{"compound": "AgMg6ScS8", "space_group": "Fm-3m", "method": "hybrid DFT (HSE06)", "volume [Å³ per atom]": 18.1}
{"compound": "MgZn5O6", "space_group": "Cm", "method": "DFT (r2SCAN)", "ΔHf [eV/atom]": -1.83}
{"compound": "KHfON", "space_group": "P4/nmm", "method": "DFT (r2SCAN)", "volume [Å³ per atom]": 17.1}
{"compound": "In4Bi3Te", "space_group": "P4mm", "method": "r2SCAN+rVV10", "calculated density [g/cc]": 8.14, "energy above the lowest-energy combination of other phases [meV atom⁻¹]": 37, "E_coh per atom [eV/atom]": 2.69, "electronic density of states at the Fermi level N(EF) [per eV per atom]": 0.27}